First-principles data

When amorphous silica with a Zr3Sr overlayer is calculated with r²SCAN (remark: a learned potential made the glass), the metal gate effective work function is 2.92 eV, the vacuum work function of the separated metal slab is 2.42 eV and the unrelaxed interfacial separation energy per unit area is 2.70 J m-2.

We ran r2SCAN+rVV10 on R-3m CaCN2(11-20) on P63/mmc MoTe2(0001) and found that its work of separation is 0.364 J m-2, its minimum distance across the interface d_min is 3.23 Å and its potential step due to the interface dipole is -0.202 eV.

When a gadolinium tantalate (001) (P2/c)/tantalum(V) nitride (110) (Cmcm) stack is calculated with r2SCAN+rVV10 with HSE06 band edges (remark: 4f levels left out), the VBM of the film relative to the substrate is -2.55 eV and the CBM of the film relative to the substrate is 0.813 eV.

When an InGaSb2(100) (P-4m2) [zincblende (110)]/silicon(110) (Fd-3m) stack is calculated with r2SCAN+rVV10 with HSE06 band edges, the VBM of the film relative to the substrate is 0.364 eV and the CBM of the film relative to the substrate is -0.639 eV.

When zirconium(10-10) (P63/mmc) on a hafnium oxide (010) (Pbca) substrate, fit 2 is calculated with r2SCAN+rVV10, the minimum distance across the interface d_min is 2.19 Å and the potential step due to the interface dipole is 0.416 eV.

When a Ba2ZnSb2(110) (Ibam)/bismuth selenide (0001) (R-3m) stack is calculated with r2SCAN+rVV10 with HSE06 band edges, the VBM of the film relative to the substrate is 1.12 eV and the CBM of the film relative to the substrate is 1.52 eV.

We ran r2SCAN+rVV10 with HSE06 band edges on a chromium monoboride (010) (Cmcm)/molybdenum diselenide (0001) (P63/mmc) stack (remark: this method failed a lab check: a barrier's change between two metals on one substrate) and found that its Φ_Bn is 0.438 eV and its Φ_Bp is 0.963 eV.

We ran r²SCAN on Ba2ZnGe2O7 (space group P-421m) and found that its incompressibility is 84 GPa.